Simulation summary

r2SCAN+rVV10 predicts that CaLa4Y3Se8 [R-3m] has a volume-normalized absorption cross section of a small nanosphere in water (400–700 nm) of 35 μm²/μm³ and a volume-normalized absorption cross section of a small nanosphere in water (700–1350 nm) of 19 μm²/μm³.
r2SCAN predicts that La8RuAl2 [C2/m] has a volume-normalized absorption cross section of a small nanosphere in water (400–700 nm) of 13 μm²/μm³ and a volume-normalized absorption cross section of a small nanosphere in water (700–1350 nm) of 4.1 μm²/μm³.
r2SCAN gives Li3Pd2Ga3 [R3m] a volume-normalized absorption cross section of a small nanosphere in water (400–700 nm) of 30 μm²/μm³ and a volume-normalized absorption cross section of a small nanosphere in water (700–1350 nm) of 2.0 μm²/μm³.
r2SCAN predicts that Ag9InGa2 [P4/mmm] has a volume-normalized absorption cross section of a small nanosphere in water (400–700 nm) of 25 μm²/μm³ and a volume-normalized absorption cross section of a small nanosphere in water (700–1350 nm) of 1.4 μm²/μm³.
r2SCAN predicts that Ag3Au2Zn8 [R-3m] has a volume-normalized absorption cross section of a small nanosphere in water (400–700 nm) of 12 μm²/μm³ and a volume-normalized absorption cross section of a small nanosphere in water (700–1350 nm) of 3.4 μm²/μm³.
r2SCAN predicts that NiZn3 [I4/mmm] has a volume-normalized absorption cross section of a small nanosphere in water (400–700 nm) of 14 μm²/μm³ and a volume-normalized absorption cross section of a small nanosphere in water (700–1350 nm) of 6.4 μm²/μm³.
r2SCAN gives YScPdAu [F-43m] a volume-normalized absorption cross section of a small nanosphere in water (400–700 nm) of 32 μm²/μm³ and a volume-normalized absorption cross section of a small nanosphere in water (700–1350 nm) of 8.3 μm²/μm³.
r2SCAN gives Sc2ZrGa [P4/mmm] a volume-normalized absorption cross section of a small nanosphere in water (400–700 nm) of 16 μm²/μm³ and a volume-normalized absorption cross section of a small nanosphere in water (700–1350 nm) of 5.4 μm²/μm³.
r2SCAN predicts that LaIr3B2 [P6/mmm] has a volume-normalized absorption cross section of a small nanosphere in water (400–700 nm) of 12 μm²/μm³ and a volume-normalized absorption cross section of a small nanosphere in water (700–1350 nm) of 4.4 μm²/μm³.
r2SCAN gives LaAu5 [F-43m] a volume-normalized absorption cross section of a small nanosphere in water (400–700 nm) of 19 μm²/μm³ and a volume-normalized absorption cross section of a small nanosphere in water (700–1350 nm) of 5.4 μm²/μm³.
r2SCAN gives AgZn2Al3 [Cmc21] a volume-normalized absorption cross section of a small nanosphere in water (400–700 nm) of 6.6 μm²/μm³ and a volume-normalized absorption cross section of a small nanosphere in water (700–1350 nm) of 2.6 μm²/μm³.
r2SCAN predicts that SrMg6Ge2 [P4/mmm] has a volume-normalized absorption cross section of a small nanosphere in water (400–700 nm) of 12 μm²/μm³ and a volume-normalized absorption cross section of a small nanosphere in water (700–1350 nm) of 4.7 μm²/μm³.